{"formula": "γ-Ge3N4", "sg": "Fd-3m", "xc": "PBEsol", "relative energy vs. the P63/m polymorph [meV atom⁻¹]": 58.25}